Calculated properties

Sr₂MnAmO₆ in Fm3̄m by r²SCAN+U -> sizes of spin moments (with spin-orbit coupling, Mn) 2.68 μB, sizes of spin moments (with spin-orbit coupling, Am) 4.19 μB
Al₅C₃N in P6₃mc by r²SCAN shifted to the HSE06 gap -> refractive index at 589 nm (across c) 2.53, refractive index at 589 nm (along c) 2.71